Computed values

r2SCAN-D4//ωB97X-D3(BJ) gives the electron-induced heterolytic dissociation Fe(CO)4(NH3) → Fe(CO)3(NH3)⁻ + CO⁺ in the gas phase (remark: not checked against measurements; the double hybrid and the other functionals disagree) a 0 K thermochemical threshold energy of 14.30 eV.

HSE06 on r2SCAN geometries predicts that an O atom (bonded to 1 In, 1 Ga and 1 Zn; 3.06 Å from the defect) at an O vacancy (charge 0; the missing O was bonded to 2 In and 1 Ga; nearest metals In at 1.7 Å, Ga at 1.7 Å, In at 1.8 Å, Zn at 3.4 Å and In at 3.8 Å) in low-density non-crystalline InGaZnO4 (mass density 4.75 g/cm³) (remark: such values missed their lab check; a learned potential made the glass; the sign means little, as η is near 1) has a nuclear quadrupole coupling constant C_Q of ¹⁷O of -5.07 MHz.

r2SCAN+rVV10 predicts that polar orthorhombic (Pca21) Hf0.5Zr0.5O2 with Ca on 6.25% of the cation sites and W on 6.25% of the cation sites (fully relaxed at zero stress, one Hf14Zr14Ca2W2O64 special quasirandom structure, uniform switching path that exchanges the polar and spacer layers) (remark: not checked against measurements) has a ΔEsw (switching barrier) of 38.8 meV per formula unit, an energy offset of the reversed-polarization state from the starting state, without dopant migration of -4.4 meV per formula unit and a Ps along c (ΔP/2) of 53.4 μC/cm2.

scalar-relativistic r2SCAN gives an isolated pair of neutral Li and Mg atoms (lowest electronic state found) an E_HOMO at R = 0.6 Å of -3.62 eV, an E_HOMO at R = 0.7 Å of -3.73 eV, an E_HOMO at R = 0.8 Å of -3.84 eV, an E_HOMO at R = 0.9 Å of -3.90 eV, an E_HOMO at R = 1 Å of -3.90 eV and an E_HOMO at R = 1.1 Å of -3.85 eV.

r2SCAN + Boltzmann transport with a constant mean free path predicts that Lu2Pd2In [P4/mbm] (geometry optimized at the r²SCAN level) (remark: this method missed its lab check; the bands' parts of the mean Hall coefficient nearly cancel, so unequal scattering could change even its sign) has an initial slope dρ_H/dB of the ordinary Hall resistivity for B ∥ a at 295 K (negative if electron-like) of -1.27 ×10⁻¹⁰ m³/C, a low-field ordinary Hall coefficient RH at 295 K for B ∥ c of -2.40 ×10⁻¹⁰ m³/C and a direction-averaged ordinary low-field Hall coefficient RH at 295 K (negative for electrons) of -1.65 ×10⁻¹⁰ m³/C.

r2SCAN+rVV10 predicts that wurtzite AlN with Mg on 6.25% of the cation sites and compensating vacancies on 2.08% of the N sites (no applied stress, one SQS realization with cell contents Al45Mg3N47) has a volume per cation of 21.14 Å³, a ratio of lattice constants c/a of 1.594 and a mean wurtzite u value of 0.3853.

rev-vdW-DF2//r2SCAN+rVV10 gives the reaction Zr(NMe2)4 → C8H23N4Zr* + H* (by C-H scission; Zr(NMe2)4 = tetrakis(dimethylamido)zirconium) at a full inhibitor layer of butanethiol (bound by BuSH → C4H9* + S* + ½ H2; 2.7 per nm²), less one molecule per cell, on pristine W(110) (A = 1.48 nm² per cell) (remark: not checked against measurements; other bonds change too; the top may be a constrained point on the way into the layer) a transition-state level, with the zero of energy at the separated reactants of -0.73 eV and a ΔETS, inhibited minus uninhibited surface, each at its best site of 2.47 eV.

r2SCAN predicts that an O atom (bonded to 2 In and 1 Zn; to 1 In, 1 Ga and 1 Zn without the defect; 2.91 Å from the defect) at an O vacancy holding one H (charge -1; as H on metal; the missing O was bonded to 1 In, 2 Ga and 1 Zn; nearest metals Zn at 1.8 Å, In at 2.2 Å, Ga at 2.4 Å, Ga at 3.1 Å and Zn at 3.4 Å) in a-InGaZnO (In:Ga:Zn = 1:2:1) (remark: such values missed their lab check; a learned potential made the glass; it may ionize in a larger cell; metals trap two of the electrons, and in HSE06 such forms are almost never as stable as charge +1) has a nuclear quadrupole coupling constant C_Q of ¹⁷O of 3.17 MHz and an asymmetry ηQ of the quadrupole coupling tensor of 0.34.

PBEsol (partly with r2SCAN force constants) + T-matrix and Boltzmann transport gives the Zr_B defect in zinc-blende boron monophosphide [F-43m] (q = +1, Zr relaxed off-site, no electron–phonon scattering, defect density 1e20 cm⁻³) (remark: the same calculation in r2SCAN missed its lab check on dopants that give free carriers; from a small supercell, whose images affect the defect strongly) a κ_lat(200 K) of 184 W/m·K, a κ_lat(400 K) of 95.3 W/m·K and a κ_lat(600 K) of 70.8 W/m·K.

B3LYP-D4/C-PCM predicts that the second intermediate in the aqueous cleavage of the Ge-Ge bond of GeH(GeH3)F-GeH3 (a cluster model of germanium) by HF2⁻ (3 further explicit waters, etchant at 1 mol/L, associative path; at this point: with the bond broken and a new group on the center) has a Ge(central)–Ge(leaving) bond length of 3.869 Å.

optB88-vdW//rev-vdW-DF2 predicts that adsorbed MoCl5 on Si-terminated Mo5Si3(110) (remark: the same calculation in rev-vdW-DF2 missed its lab check) has an adsorption energy (negative values indicate binding) of -3.77 eV and an E_f [reference phases: Mo(s), HCl(g), H2(g)] of -4.79 eV.

PBE0-D3(BJ) gives the gas-phase reaction Ta(O)Et3 → Ta(O)Et2 + Et a Ta-C bond length to the leaving ligand in the reactant of 2.151 Å, a total Wiberg-Mayer bond order to the dissociating ligand of 0.87, a relaxed force constant of the dissociating bond of 218 N/m, a Bader fragment charge of the leaving ligand before dissociation of -0.48 e and a bond snapping energy (electronic, unrelaxed fragments) of 360 kJ/mol.

HSE06 at r2SCAN's lattice gives C on Si's site in beta-Si3N4 [P63/m] (charge +1, Cs symmetry, local vibrational mode: the 2nd highest of 2) a harmonic vibrational frequency of 1230 cm^-1.

r2SCAN (VASP) predicts that In on Al's site at the intrinsic stacking fault on (111) in AlP [F-43m] (charge 0) (remark: not checked against measurements; no larger than its uncertainty) has a change in the fault energy per 1% of sites (of the Al sites, estimated for a dilute random solution) of 0.0 mJ/m².

HSE06 on r2SCAN geometries predicts that an O atom (bonded to 2 In and 2 Zn; 3.08 Å from the defect) at an O vacancy (charge 0; the missing O was bonded to 4 Zn; nearest metals Zn at 1.5 Å, Zn at 1.8 Å, Zn at 2.0 Å, Zn at 2.4 Å and Zn at 3.2 Å) in amorphous In-Zn oxide (In:Zn = 1:5) (remark: such values missed their lab check; a learned potential made the glass; the sign means little, as η is near 1) has a nuclear quadrupole coupling constant C_Q of ¹⁷O of -2.89 MHz.

r2SCAN + Boltzmann transport with a constant mean free path predicts that BaZn2 [C2/c] (DFT structure at the r2SCAN level, a axis longest and c shortest) (remark: this method missed its lab check; in the main functional it relaxed into a higher symmetry; the mean Hall coefficient's sign depends on the scattering that is assumed; the bands' parts of the mean Hall coefficient nearly cancel, so unequal scattering could change even its sign) has a direction-averaged ordinary low-field Hall coefficient RH at 295 K (negative for electrons) of -3.60 ×10⁻¹⁰ m³/C.

HSE06 gives Hf_Zn near the a-Al2O3/a-InGaZn4O7 interface (d_int = 2.3 Å (in a-InGaZn4O7, from interface #1)) (remark: one site in one model; shallow levels aren't counted) a charge state stable throughout the band gap of amorphous InGaZn4O7 of 2 e.

r2SCAN with semicore states gives an O atom (bonded to 3 Ga at 1.89 to 2.04 Å) in amorphous In-Ga mixed oxide with a molar In-to-Ga ratio of 3:1 (quenched structure 1, no defects) (remark: such values missed their lab check; a learned potential made the glass) a nuclear quadrupole coupling constant C_Q of ¹⁷O of 3.26 MHz.

LAK predicts that KNb4O5F [P4/mmm] (geometry optimized at the r²SCAN level) has an average Fermi velocity of 4.99 ×10⁵ m/s.

HSE06-D3(BJ)//r2SCAN+rVV10 gives the etch step (*Ge)(*GeH)2GeH + H(g) → (*GeH)2GeH2 + *Ge• (H• breaking the Ge-Ge back bond) on Ge(110), with one H on each top Ge atom (1.36 nm² cell) (remark: its k-points omit Γ, so the gap may be too wide) a theoretical thin-slab bandgap (before the etch step, surface states included) of 2.47 eV, a position of the slab's highest filled level prior to reaction, with the vacuum level set to zero of -5.14 eV, a vacuum-aligned LUMO level of the starting slab of -2.67 eV and a theoretical HOMO–LUMO gap of the thin slab with the reaction products adsorbed, including surface states of 1.18 eV.

r2SCAN+rVV10 predicts that GaMe3 adsorbed on bare bixbyite In2O3(111) (associative (non-dissociative) adsorption at 0.56 nm⁻²) (remark: at best metastable, as a reacted form is lower in r2SCAN+rVV10) has a surface distortion energy of 0.13 eV, an energy cost of distorting the adsorbate from its free geometry to its adsorbed geometry of 0.39 eV, an adsorbate-surface interaction energy relative to the deformed fragments of -2.15 eV and a non-local van der Waals contribution to the adsorption energy of -0.45 eV.

HSE06 on r2SCAN geometries predicts that an O atom (bonded to 1 Ga and 3 Zn; 2.79 Å from the defect) at interstitial H (charge -1; as H on metal; nearest metals Ga at 1.6 Å, Ga at 2.1 Å, Zn at 2.9 Å, Ga at 3.2 Å and Ga at 3.2 Å) in a-InGaZnO (In:Ga:Zn = 2:1:2) (remark: such values missed their lab check; a learned potential made the glass; usually not the lowest form at this charge) has a nuclear quadrupole coupling constant C_Q of ¹⁷O of 2.20 MHz.

r2SCAN on r2SCAN+rVV10 geometries gives a surface O atom (bonded to 3 Ru, and to Hf of the adsorbate; 0.5 Å above the adsorbate-free surface's top heavy atom) beside the adsorbed product of the step HfCl4 → HfCl3* + Cl* on O(2×2)/Ru(0001) surface with hcp-site O at 1/4 ML coverage (at a coverage of 0.99/nm²) (remark: the product may have lower forms) an initial-state Bader charge of O (no core hole) of -1.07 e and an atoms-in-molecules (AIM) charge on O with the core vacancy present and its charge counted of -0.73 e.

r2SCAN+rVV10 gives a surface N atom (bonded to 4 Al; 2.5 Å below the surface's top heavy atom; one of 12 alike) of AlN(0001) with NH2 (θ = 3/4) and NH3 (θ = 1/4) coadsorbed on separate top-layer Al atoms (remark: the slab has an unscreened polarization field) a min. N-Al bond distance of 1.87 Å and a N-Al bond length (max) of 1.90 Å.